Computed values

Calculations on a Mo$_2$Ta$_3$W(110) slab [P4/mmm] (9.0 Å film) with r2SCAN+SOC yield a work function Φ of 4.73 eV.

Calculations on GaGd$_3$O [Pm-3m] with DFT (PBEsol) (remark: doubtful: the average over energy may be far from the value at the Fermi level itself, and can even change the other way) yield a density of states within about 0.4 eV of the Fermi energy of 1.461 states/eV per atom.